Simulation summary

YIr2PdB (space group P4/mmm) / r²SCAN / electrons per atom (filled shells, B 2p): 2.6 / band centre from the Fermi level (filled shells, B 2p): -5.16 eV
Ca2CuAl7 (space group P-4m2) / r²SCAN / electrons per atom (filled shells, Cu 3d): 9.7 / band centre from the Fermi level (filled shells, Cu 3d): -3.26 eV / electrons per atom (filled shells, Al 3p): 2.5 / band centre from the Fermi level (filled shells, Al 3p): -3.08 eV
Cr2(PO4)Br (space group P21/c) / r²SCAN+U / electrons per atom (filled shells, Br 4p): 5.5 / band centre from the valence band top (filled shells, Br 4p): -2.91 eV
D019 MgCd3 (space group P63/mmc) / r²SCAN / electrons per atom (filled shells, Cd 4d): 10 / band centre from the Fermi level (filled shells, Cd 4d): -9.56 eV
WCrIr2 (space group I4/mmm) / r²SCAN / electrons per atom (filled shells, W 5d): 4.9 / band centre from the Fermi level (filled shells, W 5d): -3.33 eV / electrons per atom (filled shells, Cr 3d): 5.0 / band centre from the Fermi level (filled shells, Cr 3d): -2.08 eV / electrons per atom (filled shells, Ir 5d): 7.9 / band centre from the Fermi level (filled shells, Ir 5d): -3.62 eV
IrPd5 (space group P-6m2) / r²SCAN / electrons per atom (filled shells, Ir 5d): 7.8 / band centre from the Fermi level (filled shells, Ir 5d): -3.35 eV / electrons per atom (filled shells, Pd 4d): 9.2 / band centre from the Fermi level (filled shells, Pd 4d): -2.67 eV
ScZrCuZn (space group F-43m) / r²SCAN / electrons per atom (filled shells, Zn 3d): 9.9 / band centre from the Fermi level (filled shells, Zn 3d): -7.30 eV
K2InGa3I6 (space group C2/m) / r²SCAN+rVV10 / electrons per atom (filled shells, K 3p): 6.0 / band centre from the valence band top (filled shells, K 3p): -13.89 eV / electrons per atom (filled shells, In 5s): 1.9 / band centre from the valence band top (filled shells, In 5s): -3.06 eV / electrons per atom (filled shells, In 5p): 1.0 / electrons per atom (filled shells, Ga 4s): 2.0
Ba3Al2Sn3 (space group Cmcm) / r²SCAN / electrons per atom (filled shells, Ba 5p): 6.0 / band centre from the Fermi level (filled shells, Ba 5p): -14.22 eV / electrons per atom (filled shells, Al 3p): 2.3 / band centre from the Fermi level (filled shells, Al 3p): -3.25 eV / electrons per atom (filled shells, Sn 5s): 1.5 / band centre from the Fermi level (filled shells, Sn 5s): -7.23 eV
KNaAmF6 (space group P-1) / r²SCAN / electrons per atom (filled shells, F 2p): 5.6 / band centre from the valence band top (filled shells, F 2p): -2.66 eV
ordered SnAs0.2P0.8 (space group Immm) / r²SCAN / electrons per atom (filled shells, Sn 5s): 1.5 / band centre from the Fermi level (filled shells, Sn 5s): -6.96 eV / electrons per atom (filled shells, Sn 5p): 2.1 / electrons per atom (filled shells, As 4s): 1.7 / band centre from the Fermi level (filled shells, As 4s): -10.98 eV / electrons per atom (filled shells, As 4p): 3.6
Ag4BiF10 (space group I4/m) / r²SCAN / electrons per atom (filled shells, Ag 4d): 9.5 / band centre from the Fermi level (filled shells, Ag 4d): -1.97 eV / electrons per atom (filled shells, Bi 6s): 1.9 / band centre from the Fermi level (filled shells, Bi 6s): -7.37 eV / electrons per atom (filled shells, Bi 6p): 0.9 / band centre from the Fermi level (filled shells, Bi 6p): -4.48 eV